Crystal  System  Method  Remark  Result
cation-deficient wurtzite Al0.75Sc0.25N with 2.08% of cation sites vacant to compensate Si on 6.25% of cation sites  film orientation (0001), +2% biaxial strain, Al32Sc12Si3N48 simulation cell, one quasi-random structure  r²SCAN+rVV10  -  effective coordination of N atoms 3.6; mean N bond length 1.927 Å
wurtzite AlN  nickel dopant on an aluminum site (Ni_Al), overall spin moment 2 μB when the defect charge is -1, 1 μB when it is -2  HISS  such values missed their lab check  E_rel (q = -1, from the q = -2 geometry) 0.73 eV; Huang–Rhys factor on the q = -1 potential energy surface, starting from the q = -2 structure 11; effective phonon frequency ħΩ for charge state -1 in the -1/-2 configuration coordinate diagram 59 meV; E_rel (q = -2, from the q = -1 geometry) 0.68 eV; Huang–Rhys factor on the q = -2 potential energy surface, starting from the q = -1 structure 11; effective phonon frequency ħΩ for charge state -2 in the -1/-2 configuration coordinate diagram 54 meV
intermediate of the Sn(OH)3-OSn(OH)3 + HF reaction (SnO2 cluster model, Sn–O cleavage, in water)  1 further explicit water, etchant at 1 mol/L, a path on which the metal first binds the new group; at this point: with the bond whole and a new group other than water on the metal  ωB97M-V/SMD//B3LYP-D4  -  Wiberg bond order between the central Sn and the leaving O 0.40; q_IAO(central Sn) 2.05 e; IAO charge on the leaving O -0.86 e; Sn–F Wiberg index for the newly created bond 0.48
amorphous InGaZnO4  Ga atom (bonded to 4 O; 3.50 Å from the defect) at an O vacancy holding two H (charge +2; as one H on metal and a hydroxyl; the missing O was bonded to 2 In and 1 Ga; nearest metals Ga at 1.8 Å, In at 2.1 Å, In at 3.0 Å, Ga at 3.7 Å and Ga at 3.7 Å)  r2SCAN  not checked against measurements; a learned potential made the glass; without the cell's charged background, about 0.2 eV higher per unit of positive charge; with the core hole its sign may differ  Ga 1s BE shift (initial state only) vs. mean Ga BE of the defect-free film 0.24 eV; initial-state chemical shift of the Ga 1s XPS binding energy from the same atom's defect-free value 0.17 eV
a free-standing (0001) film of 8 cation layers cut from layered hexagonal (P63/mmc) ZnO  indexed on a 3.4 × 3.4 × 4.4 Å cell, bare  PBEsol on r²SCAN+rVV10 geometries  not checked against measurements  surface formation energy (mean of both faces) 0.47 J/m^2; relative energy (bulk P63mc wurtzite taken as zero) 196.0 meV per cation; energy of the crystal that it was cut from relative to the bulk wurtzite (P63mc) phase 122.7 meV per cation; magnitude of the vacuum potential step across the slab 0.01 eV
the gas-phase ion-pair formation e⁻ + Mo(MeCp)(CO)(NO) → Mo(MeCp)(CO)⁺ + NO⁻ + e⁻  -  r²SCAN-D4//ωB97X-D3(BJ)  not checked against measurements  thermodynamic energy threshold E_thr at 0 K 9.73 eV
the reaction Al(CH3)3* → Al(CH3)2* + CH3* on Mo(110) precovered with 10.7 F per nm²  1.12 nm² cell  r²SCAN+rVV10//rev-vdW-DF2  the same calculation in rev-vdW-DF2 missed its lab check on clean surfaces' barriers; the layer rearranges into a higher form than its reference, and a lower one may exist; the layer has a lower arrangement that the search missed; the saddle has no imaginary mode on a rigid slab  forward activation barrier from the adsorbed reactant 0.32 eV
free-standing (011) slab of polar orthorhombic (Pca21) HfO2 with 8 cation layers  polar axis [001], (1×2) surface cell of 74 Å² with 3 × (F⁻ adsorbed on the P+ surface, F substituted for O on the P− surface)  one-shot HSE06 on r²SCAN+rVV10 orbitals and geometries  not checked against measurements; it may have no barrier to the lower form; only metastable; the k-mesh can miss a band edge  IE (positive polar face) 8.12 eV; ionisation potential at the negatively polarised face 7.50 eV; EA of the positively polarized surface 2.80 eV; electron affinity χ of the negatively poled surface 2.19 eV; calculated energy gap (counting any surface states) 5.32 eV